Task: estimate the HSE06 result for a pair made of a Pt substitutional and interstitial O (Pt_Si–Oᵢ) in elemental silicon-I (charge -1, spin 1/2, about Cs symmetry, nucleus: Si with 4 Si at 2.32 to 2.37 Å, 3.86 Å from the atom with the most spin, mean of 2 alike) (remark: sensitive to the k-mesh; the isotropic part lacks core polarization).
Answer: principal ²⁹Si hyperfine value (smallest in size) -22.0 MHz, principal ²⁹Si hyperfine value (middle in size) -22.3 MHz and principal ²⁹Si hyperfine value (largest in size) -31.2 MHz